DFT results

With PBE0-D3(BJ), we obtain for gaseous CH2CHC(O)CHCHCCH a d_min(C-H) of 1.060 Å, a length of the longest C-H bond of 1.09 Å, a minimum C–C bond length of 1.200 Å, a longest carbon-carbon bond length of 1.48 Å and a r(C–O) of 1.22 Å.
Calculations on a self-supporting film (orientation (110), thickness 0.8 nm) of CoAl [Pm-3m] (slab of 4 atomic layers, ordered Cl adlayer (8.9 atoms/nm²) on the top surface) with DFT (PBEsol) (remark: not checked against measurements; the adsorbed atoms are so close that they probably repel and overlap) yield an adsorption energy per Cl atom relative to ½ Cl2 (negative = bound, no ZPE) of -1.83 eV.
Calculations on gaseous IrH2F2⁻ (singlet, anion of: difluorodihydridoiridium) with ωB97M-V//ωB97X-D3(BJ) yield a ΔE_elec(triplet − singlet) of 0.37 eV.
With transition-state theory on r2SCAN+rVV10, we obtain for tetrakis(dimethylamido)hafnium adsorbed on a full inhibitor layer of hexanethiol (bound by HexSH → C6H13S* + ½ H2; 6.1 per nm²), less one molecule per cell, on clean W(110) surface (supercell area of 1.48 nm²) (remark: not checked against measurements; the reference layer relaxed to a lower form; with estimated vibrations) an Arrhenius activation energy of molecular desorption at 250 °C of 0.64 eV, a log10 of the prefactor of molecular desorption in s⁻¹ at 250 °C of 19.1, a decadic logarithm of the molecular desorption rate constant in s⁻¹ at 150 °C of 11.5 and a decadic logarithm of the molecular desorption rate constant in s⁻¹ at 250 °C of 12.9.
Calculations on Cu on Hf's site in monoclinic HfO2 [P21/c] (charge -1, spin 1, about C1 symmetry, nucleus: O with 1 Cu at 2.12 Å and 3 Hf at 2.13 to 2.23 Å, 2.12 Å from the atom with the most spin) with r2SCAN on HSE06 geometries (remark: the ground state is unsure; in a test radical the isotropic part was over 25% off the all-electron value) yield an isotropic ¹⁷O HFCC of -23.8 MHz and an anisotropic part b of the ¹⁷O hyperfine interaction (A∥ = a_iso + 2b) of -9.14 MHz.
With PBEsol on HSE06 geometries, we obtain for Cu_In in bixbyite In2O3 (charge 0, spin 1, on the In site with 6 O at a mean 2.18 Å, about S6 symmetry, nucleus: O with 1 Cu at 2.06 Å and 3 In at 2.16 to 2.22 Å, 2.06 Å from the atom with the most spin, mean of 6 alike) an isotropic ¹⁷O HFCC of -19.3 MHz, an anisotropic part b of the ¹⁷O hyperfine interaction (A∥ = a_iso + 2b) of -12.7 MHz, a ¹⁷O quadrupole coupling constant of -2.97 MHz and a Voronoi atomic spin population ρ of 0.159 electrons.
With r2SCAN meta-GGA, we obtain for an O atom (bonded to 3 In; 2.72 Å from the defect) at interstitial H (charge -1; as H on metal; nearest metals In at 2.0 Å, In at 2.0 Å, In at 2.8 Å, In at 2.9 Å and In at 3.0 Å) in amorphous indium gallium zinc oxide with an atomic ratio of In:Ga:Zn = 3:1:1 (remark: such values missed their lab check; a learned potential made the glass; usually not the lowest form at this charge; includes a lasting rearrangement of the glass) a ¹⁷O NMR quadrupolar coupling parameter C_Q of 5.69 MHz and a quadrupole asymmetry parameter η of 0.66.
With HSE06 + Boltzmann transport with a constant relaxation time, we obtain for Au3Zn [Cmce] (r2SCAN-relaxed structure, c < b < a) (remark: the same calculation in r2SCAN missed its lab check on Hall coefficients for a constant mean free path) a low-field Hall coefficient R_0 for H ∥ a at T = 295 K of 0.192 ×10⁻¹⁰ m³/C, a low-field ordinary Hall constant at 295 K for a field applied along the b direction (positive if hole-like) of 4.92 ×10⁻¹⁰ m³/C, a weak-field ordinary Hall constant at 295 K for a c-axis field (positive if hole-like) of 3.82 ×10⁻¹⁰ m³/C and a direction-averaged ordinary low-field Hall coefficient R_H at 295 K (negative for electrons) of 2.98 ×10⁻¹⁰ m³/C.
With r2SCAN meta-GGA, we obtain for O_Ge in diamond-cubic Ge (total magnetic moment 1 μB for q = -1 and 0 μB for q = -2) (remark: it has rearranged away from the named sites; such energies were too low in their lab check) a vertical photoionization energy for electron emission from charge state -2 of 0.13 eV and a vertical PL energy, valence band hole captured by the defect at q = -2 of 0.32 eV.
With DFT (PBEsol), we obtain for HfO2 (polar orthorhombic Pca2₁) doped with Sr on 3.12% of the cation sublattice and charge-balanced by vacancies on 1.56% of O sites ((111) thin film, in-plane biaxial strain +3%, one Hf31SrO63 quasirandom supercell, homogeneous ferroelectric switching along the polar/spacer layer-exchange path) (remark: not checked against measurements) an energy barrier for polarization reversal of 48.3 meV per formula unit, a reaction energy of polarization switching, E_final − E_initial, without dopant rearrangement of 7.7 meV per formula unit and a switched charge density along c divided by two (P_s) of 41.6 μC/cm2.
Calculations on a random O atom in amorphous indium gallium zinc oxide with an atomic ratio of In:Ga:Zn = 4:1:1 (pristine) with LAK with a full core hole on r2SCAN geometries (remark: such values missed their lab check; a learned potential made the glass) yield a site-averaged O K-edge XANES onset energy (3 sites with 3 In nearest neighbors, 0.25 Mb cross-section criterion, 1 eV broadening, energy scale aligned with the measured ZnO peak) of 531.17 eV, a mean E_onset at the O K edge (8 sites bonded to 3 In + 1 Zn, threshold 0.25 Mb, broadening 1 eV, calibrated to expt. ZnO peak) of 531.72 eV, a site-averaged O K-edge XANES onset energy (3 sites with 4 In nearest neighbors, 0.25 Mb cross-section criterion, 1 eV broadening, energy scale aligned with the measured ZnO peak) of 531.27 eV, a centre of gravity of the oxygen K-edge absorption spectrum over 528–548 eV, with 1 eV broadening and calibration to the measured peak of ZnO, averaged across 32 sites of 538.33 eV, an O K-edge XANES centroid energy (min. of 32 sites, range 528–548 eV, broadening 1 eV, calibrated to the expt. ZnO peak) of 537.72 eV and a center of gravity of the O K-edge absorption spectrum between 528 and 548 eV (broadened by 1 eV, calibrated against the measured peak of ZnO, highest of 32 sites) of 538.92 eV.
With harmonic transition-state theory on r2SCAN+rVV10//rev-vdW-DF2, we obtain for the reaction Ti(N(CH3)2)2Cp(NH)* → Ti(N(CH3)2)2CpN* + H* on N/Ti-terminated TiN(100) (remark: the same calculation in rev-vdW-DF2 missed its lab check on barriers) a log10 of the rate constant of the forward reaction in s⁻¹ at 200 °C of -3.1, a log10 of the rate constant of the forward reaction in s⁻¹ at 300 °C of -0.2, a log10 of the rate constant of the forward reaction in s⁻¹ at 400 °C of 1.9 and a log₁₀(k_−1/s⁻¹), reverse step, per site with θ = 1 for each reacting adsorbate, T = 300 °C of 5.0.
Calculations on wurtzite AlN with B on 8.33% of the cation sites and Gd on 8.33% of the cation sites (stress-free, one quasi-random Al40B4Gd4N48 cell) with DFT (PBEsol) (remark: the same calculation in r2SCAN+rVV10 missed its lab check) yield a basal-plane high-frequency permittivity ε_∞,11, 3 ∥ c of 5.09 and an ε∞ (E ∥ c) of 5.18.
Calculations on gaseous TiH3Cl⁻ (doublet, anion of: chlorotrihydridotitanium) with ωB97X-D3(BJ) yield a center–ligand internuclear distance R(Ti–H) of 1.781 Å, a distance between Ti and Cl of 2.327 Å, a smallest angle subtended at titanium by its chlorine and hydrogen neighbours of 105 degrees, a widest Cl–Ti–H angle of 117 degrees, a narrowest H–Ti–H angle of 102 degrees and a max. bond angle H-Ti-H of 111 degrees.
With HSE06 hybrid DFT, we obtain for Hf0.5Zr0.5O2 (polar orthorhombic Pca2₁) doped with Cr on 6.25% of the cation sublattice and charge-balanced by vacancies on 1.56% of O sites (cell and ions relaxed to zero stress, single Hf15Zr15Cr2O63 SQS cell) (remark: not checked against measurements) a calculated VBM–CBM gap (counting any defect levels) of 4.4 eV.
With BEEF-vdW on rev-vdW-DF2 geometries, we obtain for an ordered monolayer of the sulfonic acid C4H10O3S (R-SO3H → RSO3* + ½ H2, R = butyl) on bare Mo(110) surface (4.77 molecules/nm², 1 per cell) (remark: not checked against measurements) a ΔE_rxn per molecule (vs uncoated surface + gas, negative if favourable) of -2.29 eV and a work function of the bare surface of 4.79 eV.
Calculations on Mg_Zn-Al_Zn in InGaZnO4 [P2/m] (Ga/Zn row ordering, q = +1) with r2SCAN meta-GGA (remark: such values missed their lab check) yield an initial-state O 1s core-level binding energy shift relative to the pristine crystal for an atom 1.0 Å from the defect center of 0.17 eV, an initial-state O 1s core-level binding energy shift relative to the pristine crystal for an atom 2.4 Å from the defect center of 0.57 eV, an initial-state O 1s core-level binding energy shift relative to the pristine crystal for an atom 2.5 Å from the defect center of 0.36 eV, an initial-state O 1s core-level binding-energy shift relative to the perfect crystal, averaged over 2 atoms 2.6 Å from the defect center of 0.01 eV, an initial-state O 1s BE shift vs. pristine bulk (one atom at 2.7 Å from the defect center, lower-valued of 2 distinct environments there) of 0.51 eV and an initial-state O 1s core-level shift (CLS, binding-energy scale) from pristine bulk for one atom in the shell 2.7 Å from the defect center, higher in value of the shell's 2 site classes of 0.78 eV.
Calculations on the etch step *PtCl + *Cl → PtCl2(g) (the Pt is an adatom, and takes Cl from the terrace) on Pt(111) with 5.6 Cl per nm² on its terrace (1.07 nm² cell) with r2SCAN+rVV10 (remark: not checked against measurements; its electronic state is in doubt; the saddle may be that of another motion) yield an activation energy of 0.08 eV and an E_TS − E_products(ads) of 0.21 eV.
Calculations on single Cu atom on freestanding 1T-HfSe2 monolayer with two Se vacancies at nearest sites on opposite faces (TS for passing through the sheet) with r2SCAN+rVV10 (remark: the spin state depends on the k-mesh) yield a Hirshfeld magnetic moment of Cu of 0.01 μ_B and a total magnetic moment of 1 μ_B.
With r2SCAN meta-GGA, we obtain for a Ga atom (bonded to 5 O at 1.82 to 2.17 Å) in a-In-Ga-O (cation ratio In:Ga = 1:1) (pristine, quenched model 2) (remark: such values missed their lab check; a learned potential made the glass) a C_Q(⁷¹Ga) of -13.1 MHz and a quadrupole asymmetry parameter η of 0.75.
Calculations on the reaction O-H* + HfCl4 → O-HfCl3* + HCl at a full inhibitor layer of aniline (bound by aniline + OH* → C6H6N* + H2O; 4.5 per nm²) on a-Al2O3 with a surface OH coverage of 7.2 per nm² (at a gas pressure of 10 Pa, in a 1.11 nm² simulation cell) with transition-state theory on r2SCAN+rVV10 (remark: not checked against measurements; from a constrained structure, not a true saddle; one patch of a glass that a learned potential made; other bonds change too; the final products' energy is unknown; the slab has a lower form; with estimated vibrations) yield a log10 of the net rate per site in s⁻¹ at 150 °C, ignoring competing reactions of -56.7, a log10 of the net rate per site in s⁻¹ at 250 °C, ignoring competing reactions of -45.9 and a log10 of the net rate per site in s⁻¹ at 350 °C, ignoring competing reactions of -38.5.
With DFT-LDA, we obtain for BaTiO3 with the perovskite structure ((111) film clamped to the lattice of SrRuO3, space group R3m, pseudocubic axes a ≤ b ≤ c) (remark: not checked against measurements) an a of 3.906 Å, a cell length b of 3.907 Å, a c-axis lattice constant of 3.907 Å, a V/f.u. of 59.58 Å3, a mean interoctahedral B–X–B bond angle of 176.2 degrees and a maximum absolute deviation of the lattice angles α, β, γ from 90° of 1.2 degrees.
With r2SCAN+rVV10, we obtain for Hf0.5Zr0.5O2 (polar orthorhombic Pca2₁) doped with Be on 9.38% of the cation sublattice and charge-balanced by vacancies on 4.69% of O sites (cell and ions relaxed to zero stress, single Zr15Hf14Be3O61 SQS cell) a volume per cation of 33.21 Å3 and a mean polar shift of the anions from ideal fluorite positions of 0.182 Å.
With r2SCAN+rVV10, we obtain for ferroelectric t-PbTiO3(001) (P4mm) between (001)-oriented platinum plates with no voltage across them (17 cation planes thick, ending in TiO2, fcc Pt strained to fit the film, abrupt single-domain model, with Sn in place of all the outermost cations at its top interface, polarized away from the top interface, planes counted from the interface that the polarization points away from) (remark: not checked against measurements) an electronic density of states D(E_F) in cation layer 1 of 0.028 per eV per cation, an electronic density of states D(E_F) in cation layer 2 of 0.0053 per eV per cation, an electronic density of states D(E_F) in cation layer 3 of 0.0021 per eV per cation, an electronic density of states D(E_F) in cation layer 4 of 9.5e-05 per eV per cation, an electronic density of states D(E_F) in cation layer 5 of 5.6e-05 per eV per cation and an electronic density of states D(E_F) in cation layer 6 of 8.9e-06 per eV per cation.
With HSE06 on r2SCAN+rVV10 geometries, we obtain for N_O at the 180° domain wall on (010) in polar orthorhombic HfO2 (space group Pca2_1) (DW: locally Pbca (tetragonal pattern inverted, polar layers in register), charge: -1, defect position in nonpolar parent cell: (0.25, 0.25, 0.25), site: 4-fold O, DW area per defect: 53 Å²) (remark: not checked against measurements; uncorrected for its images' field, which can attract the wall) an E_bind (defect–wall, positive when attractive) of 0.016 eV and an absolute energy difference between the two domains of 0.000 eV.
With ωB97M-V//PBE0-D3(BJ), we obtain for the gas-phase reaction [Zr(OMe)4]2 → 2 Zr(OMe)4 (remark: not checked against measurements) a 298 K dissociation enthalpy of 138.7 kJ mol⁻¹, a reaction Gibbs free energy at 298 K and 1 bar of 89 kJ mol⁻¹, a reaction Gibbs free energy at 500 K and 1 bar of 55 kJ mol⁻¹ and a reaction Gibbs free energy at 700 K and 1 bar of 23 kJ mol⁻¹.
Calculations on Mg at the coincidence interface of Mo(110) with Ru(0001) (substituting for Mo 1.2 Å from the interface plane, one solute atom per 1.05 nm², matched at 15:16 surface cells, rotated by 24.7°, Ru strained by 3% and 0.9%) with r2SCAN meta-GGA (remark: not checked against measurements; an idealized interface, with no sites tried inside the Ru) yield an impurity segregation energy with respect to the substitutional position in bulk Mo (negative = attractive) of -0.37 eV.
Calculations on the gas-phase oxidative addition Ir(MeCp) + NH3 → IrH(MeCp)(NH2) with ωB97M-V//ωB97X-D3(BJ) (remark: this method missed its lab check on activation energies; strong spin-orbit coupling is left out) yield an activation enthalpy at 298 K relative to the separated reactants on the singlet surface of -69.9 kJ mol⁻¹.
Calculations on the close-packed ledge of type A, with a fourfold microfacet, on (111)-oriented surfaces of CoSi2 (CaF2-type, no reconstruction, vicinal (335) with 11.9 Å wide terraces ending in a complete Si-Co-Si trilayer, step one trilayer high, 2nd-lowest-energy edge (PBEsol, mid-range μ), stoichiometric, minimum edge CN = 5 on Si) with LDA on rescaled PBEsol geometries (remark: the same calculation in r2SCAN+rVV10 missed its lab check) yield a step formation energy E_step per unit cell along the step of 1278 meV and a step formation energy β per unit length of 341.7 meV/Å.
With r2SCAN+rVV10//rev-vdW-DF2, we obtain for Al(C2H5)3Cl* → Al(C2H5)3* + Cl* on Al/Rh-terminated RhAl(110) (remark: this method puts whole depositions too far uphill) an energy of reaction with all species adsorbed separately of -0.72 eV.
Calculations on the reaction Si-C + NH3 → Si-NH2 + H-C of one molecule with one Si-C bond in amorphous Si40C44H60 (SiC:H, [H] = 42 at.%) (at one 1.91 Å bond picked for a low transition state and for a low product, with the attacked Si bonded to 1 H and 3 C, and the leaving C to 1 H and 3 Si at angles of 101°, 103° and 131° to the bond) with r2SCAN+rVV10 (remark: this method missed its lab check on reaction energies; the glass is a bond-switching model) yield an E(product) − E(empty glass) − E(free molecule) of -1.15 eV.
With r2SCAN+rVV10, we obtain for an M-phase (P21/c) Hf0.5Zr0.5O2 (110) film with 5 layers of metal ions and vacuum on both sides (clean surfaces, Hf and Zr occupying alternate lattice planes) (remark: not checked against measurements; the k-mesh can miss a band edge) an EA (bulk band edge, higher-vacuum-level surface) of 1.93 eV and an electron affinity E_vac − E_C (bulk E_C, lower of the two faces' vacuum levels) of 1.84 eV.